Compound & Theory & Remark & ΔH$_{rxn}$(298 K) [eV] \\
\hline
the reaction MoCl5(g) + 5 Zn(C2H5)2(g) → Mo(s) + 5 Zn(C2H5)Cl(g) + 5 C2H4(g) + 5/2 H2(g) & ωB97M(2) with measured sublimation enthalpies & the same calculation in ωB97M-V missed its lab check & -1.78 \\
reaction of RhH(PF$_{3}$)$_{4}$(g) with 1/8 (CH$_{3}$)$_{3}$CNH$_{2}$(g) to give Rh(s), 4 PF$_{3}$(g), 1/2 CH$_{4}$(g) and 1/8 NH$_{3}$(g) & ωB97M(2) with measured sublimation enthalpies & the same calculation in ωB97M-V missed its lab check & 1.82 \\